Within r²SCAN+rVV10, Tl₂Ag₂TiS₄ (space group I4̄2m) is found to have a ΔE_f of -0.66 eV/atom.
Within DFT (r2SCAN), Tb₂Ta₃Si₄ (space group P2₁/c) is found to have a ΔE_f of -0.81 eV/atom.
Within hybrid DFT (HSE06), Mg3Sb2 (space group P-3m1) is found to have a ΔE_f of -0.48 eV/atom. In experiments on it, the formation enthalpy is -68.1 kcal/mol.
Y2Zn2Te (space group R-3m) was studied in DFT (r2SCAN), where its ΔE_f equals -0.90 eV/atom.
Cs2ZnSe2 (space group Ibam) was studied in hybrid DFT (HSE06), where its ΔE_f equals -1.18 eV/atom.
Within DFT (r2SCAN), Ba₃ZrNb₅O₁₂ (space group P4/nmm) is found to have a ΔE_f of -3.00 eV/atom.
Zr2Co3Ga (space group P63/mmc) was studied in DFT (r2SCAN), where its ΔE_f equals -0.35 eV/atom.
Rh₂B (space group Pnma) was studied in DFT (r2SCAN), where its ΔE_f equals -0.23 eV/atom.
LaBO3 (space group Pnma) was studied in DFT (r2SCAN), where its ΔE_f equals -3.34 eV/atom.
ScMgGa₂ (space group P4/mmm) was studied in DFT (r2SCAN), where its ΔE_f equals -0.49 eV/atom.
Within DFT (r2SCAN), Tb₂GaTe (space group Cmcm) is found to have a ΔE_f of -1.20 eV/atom.
Within DFT (r2SCAN), Fe₂CoSi (space group P4/nmm) is found to have a ΔE_f of -0.33 eV/atom.
Rb₂AgBiF₆ (space group Fm3̄m) was studied in optB86b-vdW, where its ΔE_f equals -2.35 eV/atom.
Cu₂TiGa (space group Fm3̄m) was studied in DFT (r2SCAN), where its ΔE_f equals -0.27 eV/atom.
Within DFT (r2SCAN), SrCa3O4 (space group R-3m) is found to have a ΔE_f of -3.15 eV/atom.
Within r²SCAN+D4, Ge₂Te₃ (space group P3̄1m) is found to have a ΔE_f of -0.03 eV/atom.
Within DFT (r2SCAN), YV₆Ge₆ (space group P6/mmm) is found to have a ΔE_f of -0.47 eV/atom.
Within vdW-DF3-opt2, As₂Te₂Se (space group R3̄m) is found to have a ΔE_f of -0.06 eV/atom.
Within r²SCAN+rVV10, BaSrTa₂O₇ (space group Cmcm) is found to have a ΔE_f of -3.36 eV/atom.
Within DFT (r2SCAN), α-gallia (space group R3̄c) (spin-restricted) is found to have a ΔE_f of -2.07 eV/atom. In experiments on Ga2O3 (β, monoclinic, C2/m), the formation enthalpy is -1089.1 kJ/mol.
RbAg₁₅Ga₁₆Se₂₄S₈ (space group P1) was studied in hybrid DFT (HSE06), where its ΔE_f equals -0.61 eV/atom.
Sc2GeO2 (space group I4/mmm) was studied in DFT (r2SCAN), where its ΔE_f equals -2.56 eV/atom.
MnFeGa₂ (space group Fm3̄m) (spin-restricted) was studied in DFT (r2SCAN), where its ΔE_f equals 0.33 eV/atom.
Within hybrid DFT (HSE06), wurtzite zinc(II) sulfide is found to have a ΔE_f of -0.97 eV/atom. Experiment gives ZnS (sphalerite, F-43m) a formation enthalpy of -205.98 kJ/mol (298.15 K).